Calculated properties

Si(111), with one Cl on each top Si atom, etch step (*Si)3SiCl + H2O(g) → (*Si)2SiCl(OH) + *SiH (H2O breaking the Si-Si back bond), 1.15 nm² cell; transition-state theory on r2SCAN+rVV10 (remark: this method missed its lab check on barriers); log10 of the rate of crossing the barrier in s⁻¹ (from the gas at 1 Torr, per free site, 25 °C) -31.8; log10 of the rate of crossing the barrier in s⁻¹ (from the gas at 1 Torr, per free site, 250 °C) -17.2; log10 of the rate of crossing the barrier in s⁻¹ (from the gas at 1 Torr, per free site, 600 °C) -9.3; log10 of the rate constant of crossing the barrier in s⁻¹ (from the adsorbed state, 25 °C) -25.8
α-quartz SiO2(10-10) at 7.6 vicinal silanol groups/nm², etch step (*O)3Si(OH) + H2O(g) → (*O)2Si(OH)2 + *OH (H2O breaking the Si-O back bond, with a neighbouring group of the surface as the proton's relay), A_cell = 1.31 nm²; transition-state theory on r2SCAN+rVV10 (remark: this method missed its lab check on barriers); log10 of the rate of crossing the barrier in s⁻¹ (from the gas at 1 Torr, per free site, 25 °C) -28.9; log10 of the rate of crossing the barrier in s⁻¹ (from the gas at 1 Torr, per free site, 250 °C) -16.1; log10 of the rate of crossing the barrier in s⁻¹ (from the gas at 1 Torr, per free site, 600 °C) -9.2; log10 of the rate constant of crossing the barrier in s⁻¹ (from the adsorbed state, 25 °C) -28.3; log10 of the rate constant of crossing the barrier in s⁻¹ (from the adsorbed state, 250 °C) -11.2; log10 of the rate constant of crossing the barrier in s⁻¹ (from the adsorbed state, 600 °C) -2.2
amorphous Si3N4 slab bearing 4.3 NH2 and 4.3 NH per square nanometer of surface, etch step (*N)2(*NH)Si(OH) + H2O(g) → (*N)(*NH)Si(OH)2 + *NH (H2O breaking the Si-N back bond (to *N), with a neighbouring group of the surface as the proton's relay), Si site with initial bond lengths Si-O 1.64 Å and Si-N 1.71, 1.79, 1.86 Å, breaking the 1.86 Å bond, 1.16 nm² cell; transition-state theory on RPBE//r2SCAN+rVV10 (remark: r2SCAN+rVV10 missed its lab check on barriers; a higher saddle may lie on the way; a lower path may exist; its edge-sharing tetrahedra may be unusually reactive; one patch of a glass that a learned potential made; one site of one small amorphous model; the surface is metastable, as it has a lower form); log10 of the rate of crossing the barrier in s⁻¹ (from the gas at 1 Torr, per free site, 25 °C) -23.7; log10 of the rate of crossing the barrier in s⁻¹ (from the gas at 1 Torr, per free site, 250 °C) -13.0; log10 of the rate of crossing the barrier in s⁻¹ (from the gas at 1 Torr, per free site, 600 °C) -7.2; log10 of the rate constant of crossing the barrier in s⁻¹ (from the adsorbed state, 25 °C) -16.3; log10 of the rate constant of crossing the barrier in s⁻¹ (from the adsorbed state, 250 °C) -4.4
amorphous HfO2 with 6.7 × 10¹⁴ OH groups/cm², reaction O-Zr(C5H5)(NMe2)2* + H2O → O-Zr(C5H5)(NMe2)(OH)* + HNMe2 (co-reactant's ligand exchange; following O-H* + ZrCp(NMe2)3 → O-Zr(C5H5)(NMe2)2* + HNMe2; the grafted Zr is bonded to one O and one OH of the surface), A_cell = 1.19 nm²; transition-state theory on r2SCAN+rVV10 (remark: this method missed its lab check on barriers; one patch of a glass that a learned potential made); log10 of the rate of crossing the barrier in s⁻¹ (from the gas at 1 Torr, per free site, 300 °C) 4.5; log10 of the rate of crossing the barrier in s⁻¹ (from the gas at 1 Torr, per free site, 400 °C) 4.1; log10 of the rate constant of crossing the barrier in s⁻¹ (from the adsorbed state, 100 °C) 5.0; log10 of the rate constant of crossing the barrier in s⁻¹ (from the adsorbed state, 200 °C) 6.4; log10 of the rate constant of crossing the barrier in s⁻¹ (from the adsorbed state, 300 °C) 7.3; log10 of the rate constant of crossing the barrier in s⁻¹ (from the adsorbed state, 400 °C) 8.0